DFT results

silver gallium oxide (#156) was studied in MACE-MPA-0 (machine-learned potential), where its formation energy per atom equals -1.08 eV atom⁻¹.